First-principles data

Na6CoCl8 (R-3m) | r²SCAN+U | electron DOS effective mass: 20 mₑ | conduction-band effective DOS at 300 K: 2.2e+21 per cm³ | gap to the next-higher conduction band in the same spin channel: 0.60 eV | effective mass (holes): 4.5 mₑ | density-of-states mass m_d* for holes: 4.7 mₑ | 300 K effective density of valence-band states N_V: 2.6e+20 per cm³
Mn3RhP2 (Pmc21) | DFT (r2SCAN) | plasma frequency ω_p: 1.99 eV | root-mean-square Fermi velocity: 2.10 ×10⁵ m/s | interconnect figure of merit ρλ: 28.4 ×10⁻¹⁶ Ω m² | plasma frequency along the direction where it is lowest: 1.62 eV | largest principal value of ω_p: 2.19 eV | resistivity scaling figure of merit ρλ for the best axis: 24.2 ×10⁻¹⁶ Ω m²
Ca2Ag9In (R-3m) | DFT (r2SCAN) | Re(ε) at 633 nm: -16 | imaginary relative permittivity (2nk) at 633 nm: 8.7
Ba3Ag2Bi4 (C2/m) | r²SCAN+rVV10 | absorption cross section per particle volume (C_abs/V) for a small sphere immersed in water, 400 to 700 nm: 14 μm²/μm³ | absorption cross section per particle volume (C_abs/V) for a small sphere immersed in water, 700 to 1350 nm: 6.0 μm²/μm³